compound	space group	case	method	remark	result
(Ca, Hf) co-doped layered hexagonal AlN with 12.5% Ca and 12.5% Hf on the cation sites, layers held flat	-	zero stress, one Al36Ca6Hf6N48 special quasirandom structure (SQS)	LDA	the same calculation in HSE06 missed its lab check	calculated bandgap (counting any defect levels) 1.27 eV
Si0.5Ge0.5(100), with OH on each dimer's Si and H on its Ge, on alternate sides of the row, after replacing 2.4 OH per nm² by Cl	-	cell area 1.23 nm²	r2SCAN+rVV10	from a provisional projection; one random arrangement of the alloy	mean ICOHP per Cl–Si bond, added Cl with 1 Si neighbours -6.98 eV; avg. Cl-Si bond order from ICOBI, added Cl on 1 Si 0.88
gaseous Cu(NEtMe)	-	name: (ethylmethylamido)copper	ωB97M-V without VV10//ωB97X-D3(BJ)	-	magnitude of the dipole moment 2.86 D
α-cristobalite SiO2(101) with 4.9 single silanols per nm²	-	C atom (in C13H17HfO4; bonded to 3 C and Hf) of the adsorbed product of the step O-Hf(MeCp)2(OMe)* + O3 → O-Hf(MeCp)(OMe)(MeCpO3)* (earlier: Hf(MeCp)2Me(OMe) binds at O-H and loses Me as CH4), coverage 0.61 per nm²	r2SCAN ΔSCF on r2SCAN+rVV10 geometries	its lab check passed, but had no case like this; the product may have lower forms	BE(C 1s) relative to E_vac of the surface prior to adsorption (single-line experimental calibration) 290.54 eV
gaseous GaMe(SH)	-	name: methyl(sulfanyl)gallium	r2SCAN-D4//ωB97X-D3(BJ)	not checked against measurements	first vertical ionization energy 7.72 eV; adiabatic ionization energy (AIE) 6.72 eV; vertical electron affinity (VEA) 1.05 eV; adiabatic electron affinity 1.55 eV; vertical detachment energy (VDE) of the anion 1.88 eV
clean p(2×2)-reconstructed Si(100) surface with asymmetric dimers	-	gain peak (mostly the rock of CH3 bonded to C; the higher in wavenumber of 2 such) in the infrared difference spectrum (after less before, reacting groups only, field normal to the surface, 20 cm-1 line width) of the step Hf(NEtMe)4 → Hf(NEtMe)3* + NEtMe*, simulation cell of 1.2 nm²	r2SCAN+rVV10	not checked against measurements; this method's intensities are noisy on Si and Ge, and weak ones by twofold or more; the product may have lower forms	infrared intensity per cell of a single line as high as the gain peak 10 km/mol
Mg on Ti's site in amorphous Ti42Si8N50	-	mean over sites	RPBE on r2SCAN geometries	not checked against measurements; a learned potential made the glass; some hops don't start from their lowest state; some hops differ from the host atom's; only 2 sites gave a value; sites were chosen for an easy hop of the host's atom	energy gained on bringing a Ti vacancy from far away to a neighbouring site 0.02 eV
wurtzite CdSe	P63mc	interstitial O, in the growth that favours it most, with chemical potentials relative to the elements of -1.47 eV for O	r2SCAN+rVV10 with HSE06 band edges	a lower state may be missing; not checked against measurements	formation energy E_f of the defect with charge +1 for a Fermi level at the top of the valence band 1.36 eV; formation energy E_f of the defect with charge 0 for a Fermi level at the top of the valence band 1.58 eV; formation energy E_f of the defect with charge -1 for a Fermi level at the top of the valence band 3.64 eV; formation energy E_f of the defect with charge -2 for a Fermi level at the top of the valence band 4.84 eV; energy of defect formation with the Fermi level at the gap centre 1.58 eV